Calculated properties

[DFT-HSE06] Sc3AsS2 in Immm, neutral S interstitial, 30-atom cell: near-Fermi-level density of states (DOS, window half-width ≈ 0.4 eV) = 0.345 states/eV per atom
[GAM] Sn₂In₃RhLa₃ in #157: near-Fermi-level density of states (DOS, window half-width ≈ 0.4 eV) = 0.650 states/eV per atom
[rev-vdW-DF2] dhcp iron monohydride in #194: near-Fermi-level density of states (DOS, window half-width ≈ 0.4 eV) = 0.618 states/eV per atom, DOS spin polarization near E_F = -38.98 %, highest spin moment of any atom = 2.163 Bohr magnetons
[r2SCAN+rVV10] Ti₄N₃ in #139, carbon dopant on a nitrogen site (site 2 of 2), 6.67% C substitution: near-Fermi-level density of states (DOS, window half-width ≈ 0.4 eV) = 0.530 states/eV per atom
[SG4] Al₈Pt₄RhIr in #10: near-Fermi-level density of states (DOS, window half-width ≈ 0.4 eV) = 0.161 states/eV per atom, excess enthalpy over a mechanical mixture of R3̄m RhPt₂Al₄ and R3̄m IrPt₂Al₄ = 0.318 meV per atom
[rVV10] W₃NbSe₇Te in #156, phosphorus dopant on a selenium site (site 4 of 7), on 1 of 21 sublattice sites: near-Fermi-level density of states (DOS, window half-width ≈ 0.4 eV) = 0.304 states/eV per atom
[BEEF-vdW] Ni₅PtFe₂ in #160: near-Fermi-level density of states (DOS, window half-width ≈ 0.4 eV) = 1.194 states/eV per atom, DOS spin polarization near E_F = -61.51 %, highest spin moment of any atom = 2.741 Bohr magnetons
[TM] GaMg₃Ca₂ in #166: near-Fermi-level density of states (DOS, window half-width ≈ 0.4 eV) = 0.614 states/eV per atom
[DFT-PBEsol] WAlO4 in Cmmm, K substituting for W, 1 in 4: near-Fermi-level density of states (DOS, window half-width ≈ 0.4 eV) = 0.057 states/eV per atom
[optPBE-vdW] Ru₅WSi₄ in #123, neutral ruthenium on the tungsten site, 40-atom host supercell: near-Fermi-level density of states (DOS, window half-width ≈ 0.4 eV) = 0.287 states/eV per atom
[DFT-PBEsol] NbHf₄N₄ in #87, neutral hafnium on the niobium site, 36-atom host supercell: near-Fermi-level density of states (DOS, window half-width ≈ 0.4 eV) = 0.340 states/eV per atom
[optB88-vdW] Zn₄Sc₃Si₂ in #157: near-Fermi-level density of states (DOS, window half-width ≈ 0.4 eV) = 0.388 states/eV per atom